a-InZnO (In:Zn = 5:1), O atom (bonded to 3 In and 1 Zn at 2.12 to 2.35 Å), pristine, quenched model 4 by r²SCAN with semicore states (remark: such values missed their lab check; a learned potential made the glass) => ¹⁷O quadrupole coupling C_Q (eQV_zz/h) -3.31 MHz
alpha-quartz SiO2 (P3221), Ga on Si's site next to interstitial K, charge +1, spin 1/2, about C1 symmetry, nucleus: Si with 4 O at 1.60 to 1.62 Å, 3.53 Å from the atom with the most spin by HSE (remark: HSE06, which gave the structure, may spread the hole too far) => atomic spin population (Voronoi partitioning) 0.000 electrons, l = 0 projected spin population in the atom's PAW sphere -0.001 electrons, l = 1 component of the spin population in the atom's PAW sphere -0.001 electrons, d-orbital spin population in the atom's PAW sphere 0.001 electrons
cristobalite-like GeSe2 (I-42d), iron interstitial by HSE (remark: a lower state may be missing; this method missed its lab check on levels) => no-phonon line energy for electron trapping by the defect in charge state +2 1.39 eV, d_FC (electron capture, initial charge state +2) 0.17 eV, ⟨ħω⟩ (e⁻ capture, initial q = +2) 24 meV, Huang–Rhys factor (lower bound) for electron capture in the +2 charge state 7.0, classical nonradiative multiphonon (NMP) barrier for electron capture in charge state +2 2.23 eV, photoluminescence peak energy for radiative recombination of a conduction-band electron with the defect in charge state +2 1.22 eV
AlH3(N(CH3)3) adsorbate on Ir(111) predosed with 6.8 Cl per square nanometre, supercell area of 1.03 nm² by rev-vdW-DF2 (remark: an adsorbed state may be short-lived; it may split as it lands) => q_ads (Bader) 1.54 e, work-function difference between the surface with and without the adsorbate -1.43 eV, highest harmonic vibrational frequency of the adsorbate 3058 1/cm
amorphous In-Ga-Zn oxide (In:Ga:Zn = 2:3:1), Ga atom (bonded to 5 O at 1.83 to 2.11 Å), defect-free, quenched sample 7 by LAK on r²SCAN geometries (remark: such values missed their lab check; a learned potential made the glass) => NQCC C_Q for Ga-71 13.8 MHz
Pd at the Σ11 (332)[1-10] symmetric tilt grain boundary in fcc Cu, substituting for Cu 0.7 Å from the boundary plane, one solute atom per 1.20 nm² by r²SCAN (remark: this method missed its lab check) => solute segregation energy, referenced to a substitutional site in bulk Cu (negative values favour segregation) -0.10 eV
(-111) face of monoclinic-phase HfO2 hydroxylated to 2.3 terminal and 2.3 bridging OH nm⁻² with 2.3 coadsorbed H2O nm⁻², C atom (in C8H24N4Ta; bonded to 3 H and N; one of 8 alike) of the adsorbed product of the step O-H* + Ta(NMe2)5 → O-Ta(NMe2)4* + HNMe2, at a coverage of 0.76/nm² by r²SCAN on r²SCAN+rVV10 geometries (remark: the product may have lower forms) => ground-state Bader charge of C 0.30 e, Bader charge on C in the core-hole state, including the charge of the hole -0.79 e, change in adsorbate Bader electron population from the ground state to the core-hole state (overestimates electron transfer) 0.12, spread of initial-state C 1s binding-energy shifts over like sites (maximum minus minimum) 0.85 eV
solid In2(C7H10F6NO2)2(Me)4 (C7H10F6NO2 has SMILES COCCNCC([O-])(C(F)(F)F)C(F)(F)F), molecular solid, P21/c, 2 f.u. per primitive cell by r²SCAN-D4//rev-vdW-DF2 (remark: the same calculation in rev-vdW-DF2 missed its lab check on differences between like compounds; melting and decomposition are ignored; this method overstates metal-organics' vapor pressures, on average over tenfold) => decimal logarithm of the saturated vapour pressure in Pa at 100 °C 0.5
HfO2/GaN(0001) interface with a nearby nitrogen vacancy, 0.9 Å into the GaN from interface 2, the N face, (000-1), of GaN against HfO2, at a site bonded to 3 Ga + 1 Hf, Fermi level at the VBM of GaN, against N2 molecules by r²SCAN (remark: one site in one model; not checked against measurements) => defect formation energy E_f for q = +1 1.50 eV, defect formation energy E_f for q = 0 3.68 eV, defect formation energy E_f for q = -1 5.76 eV, defect formation energy E_f for q = -2 8.86 eV, defect formation energy E_f for q = -3 11.66 eV
c-BN, nitrogen on the boron site, charge -1, spin 1/2, about Cs symmetry, nucleus: N with 3 B at 1.48 to 1.51 Å, with the most spin by HSE => ¹⁴N HFC principal value A_ii (lowest in magnitude) 46.9 MHz, principal component of A(¹⁴N) with the second-largest magnitude 47.2 MHz, largest-magnitude principal value of the ¹⁴N hyperfine tensor 119 MHz, part of the ¹⁴N hyperfine constant a_iso due to core-electron spin polarization -23.3 MHz
a 5-atom Sb cluster on Ru(0001), with a full layer of H in fcc hollows, lowest form found, unreacted with the surface by GGA-PBEsol (remark: the same calculation in r2SCAN+rVV10 missed its lab check; a larger cell may hold a lower, longer shape) => cohesive energy per atom of the adsorbed cluster, including its bonding to the surface, vs. free atoms (positive = bound) 3.59 eV, E_3 + E_2 − E_N (adsorbed clusters, N the total number of atoms) -0.47 eV
HfZrO4 (Pc), Ga on Hf's site next to a vacancy of O, on the O site with 2 Hf + 1 Zr neighbours at a mean 2.11 Å, net spin 1 μB at charge -2 and 0 μB at charge -3 by HISS (remark: it has rearranged away from the named sites; such barriers missed their lab check, and real ones can be far lower) => E_b,n (classical, CC diagram, q = -2 before capture) 0.03 eV, nonradiative electron capture barrier in the Marcus approximation, charge state -2 before capture 0.03 eV
cleavage of the Hf-O bond in Hf(OH)3-OSi(OH)3 (a model cluster for Hf silicate) by aqueous HCl, via initial addition of the incoming ligand to the metal, 1 M etchant as a preformed complex, 3 added explicit waters by PBE0-D3(BJ)/SMD//B3LYP-D4 (remark: this method missed its lab check; the metal has fewer neighbors than in many solids, so may react far more easily than its film; the metal may hold too few waters; ωB97M-V's barriers on metals are below measured ones; forms with a further bridge, which can be much lower, were left out) => Gibbs free energy barrier at 25 °C (largest rise from the reactants or any preceding minimum) 72.2 kJ/mol, log10 of the per-bond transition state theory rate in s⁻¹ at 25 °C with 1 M preformed etchant complex 0.1
ZrSiO4 (I41/amd), Na on Zr's site by r²SCAN => unpaired-spin count for q = +1 0.0, unpaired-spin count for q = -1 0.0, unpaired-spin count for q = -2 1, unpaired-spin count for q = -3 0.0
V2AlC (P63/mmc), interstitial Sn by optB86b-vdW on r²SCAN geometries (remark: not checked against measurements; it pushes an atom of Al off its site) => dissolution energy of Sn, referenced to bulk Sn 3.96 eV
La2Hf2O7 with an amorphous structure, reaction La-O + HF → La-F + H-O of one molecule with one La-O bond, at one typical 2.58 Å bond of the attacked LaO9 unit, leaving-group O attached to 2 Hf and 2 La, its other bonds at 92°, 98° and 140° to this one by r²SCAN on r²SCAN+rVV10 geometries (remark: the same calculation in r2SCAN+rVV10 missed its lab check on reaction energies; a learned potential made the glass; other bonds change too; the search is unsure in glasses with a metal; the molecule falls apart with no barrier; the attacked bond doesn't fully break) => Δ_rE relative to the infinitely separated molecule and glass, negative if exoergic -0.65 eV
layered hexagonal (held flat) ZnS with Mg on 41.7% of the cation sites, stress-free, one quasi-random Zn28Mg20S48 cell by r²SCAN+rVV10 => effective coordination number (ECN) of Zn 3.7, mean bond length of zinc atoms 2.352 angstrom, effective coordination number (ECN) of Mg 4.5, mean bond length of magnesium atoms 2.492 angstrom, effective coordination number (ECN) of S 4.0, mean bond length of sulfur atoms 2.408 angstrom
a-InGaZnO4 at a low density of 4.75 g/cm³, O atom (neighbours Ga at 1.83 Å (which has 4 O), Ga at 1.87 Å (4 O), Zn at 2.06 Å (4 O)), no defects, quench #5, broadening = 1 eV, energy calibrated to expt. ZnO peak by LAK with a full core hole on r²SCAN geometries (remark: not checked against measurements; a learned potential made the glass) => O K-edge XANES peak height (absolute cross section, peak 1 of 2) 1.18 Mb, σ_peak (O K-edge, 2nd of 2 peaks) 0.60 Mb
a-InZnO (In:Zn = 1:1), O atom (bonded to 2 In and 2 Zn; 2.84 Å from the defect) at an O vacancy holding one H (charge -1; as H on metal; the missing O was bonded to 1 In and 2 Zn; nearest metals Zn at 1.7 Å, Zn at 1.9 Å, In at 2.1 Å, Zn at 3.3 Å and Zn at 3.5 Å) by r²SCAN (remark: not checked against measurements; a learned potential made the glass; it may ionize in a larger cell; metals trap two of the electrons, and in HSE06 such forms are almost never as stable as charge +1; without the cell's charged background, about 0.2 eV higher per unit of positive charge; with the core hole its sign may differ) => O 1s binding energy shift in the initial-state approximation, relative to the O mean in the pristine film 0.40 eV, O 1s binding energy shift without final-state effects, relative to the same atom in the absence of the defect 0.01 eV
one Zr adatom on adsorbate-free wurtzite ZnO(10-10) by rev-vdW-DF2 (remark: the same calculation in r2SCAN+rVV10 missed its lab check on barriers; the adatom is metastable, as it's lower once it enters or rearranges the surface; it may sink or react before it hops; assumes that the spin changes freely along the path) => lowest hopping diffusion barrier 1.518 eV
cation-codoped polar orthorhombic ZrO2 containing Zn (3.12% of cation sites) and Mo (3.12% of cation sites), σ = 0, one Zr30ZnMoO64 SQS supercell, coherent polarization reversal with polar/spacer layer exchange by HSE06 on r²SCAN+rVV10 geometries (remark: not checked against measurements; the band's highest image may be no saddle; may be too low, as this method's own top may lie elsewhere; another path to the same state is lower) => ferroelectric switching barrier 20.1 meV per formula unit
a-GaZnO (Ga:Zn = 5:1), Ga atom (bonded to 4 O; 2.76 Å from the defect) at an O vacancy (charge +2; the missing O was bonded to 3 Ga; nearest metals Ga at 2.2 Å, Ga at 2.4 Å, Ga at 2.5 Å, Ga at 2.5 Å and Ga at 2.8 Å) by r²SCAN (remark: not checked against measurements; a learned potential made the glass; includes a lasting rearrangement of the glass; without the cell's charged background, about 0.2 eV higher per unit of positive charge; with the core hole its sign may differ) => Ga 1s binding energy shift in the initial-state approximation, relative to the Ga mean in the pristine film -0.05 eV, Ga 1s binding energy shift without final-state effects, relative to the same atom in the absence of the defect -0.02 eV
HfSiO4 (I41/amd), B on Si's site next to N on O's site, charge +3, spin 1/2, about C1 symmetry, nucleus: Hf with 8 O at 2.06 to 2.59 Å, 3.37 Å from the atom with the most spin by DD-PBE0 on HSE06 geometries => atomic spin population (Voronoi partitioning) 0.012 electrons
wurtzite GaN (P63mc), nitrogen-scandium pair (N_i–Sc_Ga), charge state -1 by r²SCAN => Bader charge of one N atom 1.0 Å from the defect center -1.13 e, Bader charge of one N atom 1.5 Å from the defect center -1.14 e, Bader charge of one N atom 2.3 Å from the defect center -1.67 e, Bader charge of one Ga atom 2.4 Å from the defect center 1.67 e, Bader charge of one N atom 2.5 Å from the defect center -1.67 e, Bader charge of one Ga atom 2.6 Å from the defect center 1.60 e
a-InZnO (In:Zn = 1:3), O atom (bonded to 4 Zn; 2.93 Å from the defect) at an O vacancy (charge 0; the missing O was bonded to 4 Zn; nearest metals Zn at 1.2 Å, Zn at 1.5 Å, Zn at 2.6 Å, Zn at 3.0 Å and Zn at 3.0 Å) by r²SCAN (remark: such values missed their lab check; a learned potential made the glass; it may ionize in a larger cell; includes a lasting rearrangement of the glass) => ¹⁷O quadrupole coupling C_Q (eQV_zz/h) -2.48 MHz, asymmetry parameter of the nuclear quadrupole interaction 0.77
AlN(10-10) slab with a single H adsorbed on every top-layer N and a single NH2 on every top-layer Al, band of the antisymmetric Al-N stretch of NH bonded to three Al (one mode per cell) at the reacting site before the step N-H* + MoO2Cl2 → N-MoO2Cl* + HCl, 0.9 nm² surface cell by rev-vdW-DF2 (remark: not checked against measurements; less sure, as it couples to atoms that were held) => IR band intensity per simulation cell (electric field along the surface normal) 0.3 km/mol
loss of H⁺ from [Au(HSO4)(H2O)3]²⁺ to form [Au(HSO4)(OH)(H2O)2]⁺ in aqueous solution, ligand, in any protonation state: sulfate by ωB97M-V/SMD//B3LYP-D4 with no outer waters and a literature proton hydration energy (remark: this method missed its lab check; the method's mean absolute error on like measurements is 4.1 log units) => pKa (25 °C) -18.4, standard reaction Gibbs energy at 25 °C -105.2 kJ/mol
SnF4 bulk (I4/mmm), etch reaction SnF4(s) + CH3SH(g) → SnF3(SCH3)(g) + HF(g) by rev-vdW-DF2//r²SCAN+rVV10 (remark: only r2SCAN+rVV10 has a lab check's verdict) => net reaction energy per atom removed 1.07 eV
layered hexagonal (held flat) ZnS with Ca on 25% of the cation sites, stress-free, one quasi-random Zn36Ca12S48 cell by r²SCAN+rVV10 => effective coordination number (ECN) of Zn 3.5, mean bond length of zinc atoms 2.346 angstrom, effective coordination number (ECN) of Ca 4.8, mean bond length of calcium atoms 2.706 angstrom, effective coordination number (ECN) of S 3.5, mean bond length of sulfur atoms 2.405 angstrom
clean rutile GeO2(110), ordered monolayer of the phosphonic acid C12H27O3P (R-PO(OH)2 → RPO3H* + H*, R = dodecyl, H* on a surface anion), Γ = 2.8 molecules nm⁻², 1/cell by BEEF-vdW on rev-vdW-DF2 geometries (remark: not checked against measurements; sensitive to the slab's thickness) => energy change per molecule on reaction of the gas with the uncoated surface (negative if energy is released) -3.03 eV
V_O near the orthorhombic HfO2(100)/amorphous Al2O3 interface, 2.8 Å into the orthorhombic HfO2 from interface 2, at a site bonded to 4 Hf, Fermi level at the VBM of orthorhombic HfO2, against O2 molecules by r²SCAN (remark: one site in one model; a nearby site is lower; a lower state of another sort isn't counted; not checked against measurements) => defect formation energy E_f for q = +2 0.49 eV
cubic GaP, vacancy-cadmium pair (v_Ga–Cd_Ga), lowest-energy configuration for each charge state by HSE (remark: the pair may not be bound; not checked against measurements) => E(-3/-4) - E_VBM 1.70 eV